First-principles data

- MoSe3 (P2_1/c, #14): optB88-vdW density of states within about 0.4 eV of the Fermi level 0.443 states/eV per atom
- Zr2HfSc9 (Immm, #71): r2SCAN+SOC density of states within about 0.4 eV of the Fermi level 1.488 states/eV per atom
- Ni3Ir5Co (P31m, #157): PBEsol+SOC density of states within about 0.4 eV of the Fermi level 1.430 states/eV per atom, largest spin moment on one atom 1.005 μB, largest orbital moment on one atom, in size 0.035 μB
- CuPt3Co2 (P4/mmm, #123): HSE06 density of states within about 0.4 eV of the Fermi level 0.325 states/eV per atom, spin polarisation near the Fermi level -22.89 %, largest spin moment on one atom 2.485 μB
- CuMnIr2Mg8 (P422, #89): LDA+SOC (remark: not the ground state) density of states within about 0.4 eV of the Fermi level 0.576 states/eV per atom, largest spin moment on one atom 3.435 μB, largest orbital moment on one atom, in size 0.053 μB
- NiCo2Fe6Si3 (Imm2, #44): HSE12 density of states within about 0.4 eV of the Fermi level 0.144 states/eV per atom, spin polarisation near the Fermi level 49.84 %, largest spin moment on one atom 3.275 μB
- La4Mg6CaBa (I4/mmm, #139): MS0 density of states within about 0.4 eV of the Fermi level 0.907 states/eV per atom
- Ta5W (P2/m): PBEsol density of states within about 0.4 eV of the Fermi level 1.120 states/eV per atom, highest zone-centre vibration of the computed cell 179.8 cm⁻¹